Task: estimate the GGA-PBEsol result for AlSb (space group Pa-3).
Answer: minimum optical phonon frequency ω_min at the Γ point (imaginary modes negative) 53.31 cm⁻¹

Q: What does PBE+D3(BJ)-ATM give for SnZrO3 (space group R3m, rhombohedral) (ε_biax = +0.5% in the (0001) plane)?
A: The minimum optical phonon frequency ω_min at the Γ point (imaginary modes negative) is 134.1 cm⁻¹, the mean clamped-ion dielectric constant is 5.844, the n∞ (orientational average) is 2.417 and the linear birefringence (e-ray index minus o-ray index) is -0.115.

Task: estimate the PET-OMat-S (machine-learned potential) result for Ba2AsTaS6 (space group R-3, rhombohedral).
Answer: minimum optical phonon frequency ω_min at the Γ point (imaginary modes negative) -160.8 cm⁻¹

As measured, ZrTiO4 (Pbcn) has a refractive index of 2.2 (film, at 500 nm).
Q: What does r²SCAN give for ZrTiO4 (space group I-4m2) (-1% biaxial strain in the (001) plane)?
A: The minimum optical phonon frequency ω_min at the Γ point (imaginary modes negative) is -108.3 cm⁻¹, the mean clamped-ion dielectric constant is 5.062, the n∞ (orientational average) is 2.250 and the linear birefringence (e-ray index minus o-ray index) is -0.135.

Task: estimate the GGA-PBE result for TiW (space group Cmmm, orthorhombic) (ε_biax = +2% in the (010) plane).
Answer: minimum optical phonon frequency ω_min at the Γ point (imaginary modes negative) 140.4 cm⁻¹

Q: What does GFN1-xTB (tight binding) give for Ge3C (space group P63mc, hexagonal)?
A: The minimum optical phonon frequency ω_min at the Γ point (imaginary modes negative) is 42.37 cm⁻¹.

Task: estimate the GFN1-xTB (tight binding) result for In2Ga2AlP5 (space group R3m).
Answer: minimum optical phonon frequency ω_min at the Γ point (imaginary modes negative) 37.07 cm⁻¹

Task: estimate the PW91 result for alpha-GeTe (space group R3m).
Answer: minimum optical phonon frequency ω_min at the Γ point (imaginary modes negative) 88.17 cm⁻¹

Q: What does MACE-MPA-0 (machine-learned potential) give for α′-Ag3In (space group Pm-3m) (+3% uniaxial strain along [001])?
A: The minimum optical phonon frequency ω_min at the Γ point (imaginary modes negative) is 75.44 cm⁻¹.

Task: estimate the PET-OMAD-S (machine-learned potential) result for WNi2Al (space group Fm-3m, cubic) (under 4 GPa pressure).
Answer: minimum optical phonon frequency ω_min at the Γ point (imaginary modes negative) 147.6 cm⁻¹

Task: estimate the SevenNet-l3i5 (machine-learned potential) result for TiC2O6 (space group C222, orthorhombic).
Answer: minimum optical phonon frequency ω_min at the Γ point (imaginary modes negative) -85.72 cm⁻¹

Task: estimate the SevenNet-l3i5 (machine-learned potential) result for MnCoB8 (space group P2/m, monoclinic).
Answer: minimum optical phonon frequency ω_min at the Γ point (imaginary modes negative) 141.6 cm⁻¹

Q: What does PET-OMat-S (machine-learned potential) give for GaIn5P3As3 (space group P3m1, trigonal)?
A: The minimum optical phonon frequency ω_min at the Γ point (imaginary modes negative) is 30.76 cm⁻¹.

Task: estimate the GGA-PBE result for ordered Sc0.5Ga0.5N (space group P3m1, trigonal).
Answer: minimum optical phonon frequency ω_min at the Γ point (imaginary modes negative) 144.5 cm⁻¹ and mean clamped-ion dielectric constant 6.611

Task: estimate the rigid-ion Morse (force field) result for Zr3GeO8 (space group Pmmm, orthorhombic).
Answer: minimum optical phonon frequency ω_min at the Γ point (imaginary modes negative) -28.31 cm⁻¹

Task: estimate the GGA-PBE result for an atomically thin sheet of BiI3 (bismuth(III) iodide).
Answer: minimum optical phonon frequency ω_min at the Γ point (imaginary modes negative) 25.81 cm⁻¹

Task: estimate the PET-OMAD-S (machine-learned potential) result for zinc-blende HgSe (space group F-43m) (-0.75% biaxial strain in the (001) plane).
Answer: minimum optical phonon frequency ω_min at the Γ point (imaginary modes negative) 124.9 cm⁻¹

Q: What does GGA-PBEsol give for ordered Mg0.25Zn0.75O (space group P3m1, trigonal)?
A: The minimum optical phonon frequency ω_min at the Γ point (imaginary modes negative) is 70.81 cm⁻¹.

Task: estimate the CHGNet 0.3.0 (machine-learned potential) result for InGaCdO4 (space group R3m, rhombohedral) (keeping the InGaZnO4 lattice).
Answer: minimum optical phonon frequency ω_min at the Γ point (imaginary modes negative) 43.88 cm⁻¹

Q: What does GGA-PBEsol give for ordered Mg0.75Zn0.25O (space group Pmmm, orthorhombic) (uniaxially strained by -1% along [100])?
A: The minimum optical phonon frequency ω_min at the Γ point (imaginary modes negative) is 152.6 cm⁻¹ and the mean clamped-ion dielectric constant is 3.616.

Task: estimate the PET-MAD-S 1.6 (machine-learned potential) result for ordered AlP0.5As0.5 (space group R3m, rhombohedral).
Answer: minimum optical phonon frequency ω_min at the Γ point (imaginary modes negative) 90.70 cm⁻¹

Task: estimate the GGA-PBEsol result for NbMnCoAl (space group F-43m) (-0.5% biaxial strain in the (001) plane).
Answer: minimum optical phonon frequency ω_min at the Γ point (imaginary modes negative) 221.8 cm⁻¹

Q: What does PET-OMAD-S (machine-learned potential) give for a sheet of BiSbTe3 (+0.8% biaxial strain in its plane)?
A: The minimum optical phonon frequency ω_min at the Γ point (imaginary modes negative) is 41.13 cm⁻¹.

Q: What does PET-MAD-S 1.6 (machine-learned potential) give for PtCuAl4 (space group Cmmm)?
A: The minimum optical phonon frequency ω_min at the Γ point (imaginary modes negative) is -103.1 cm⁻¹.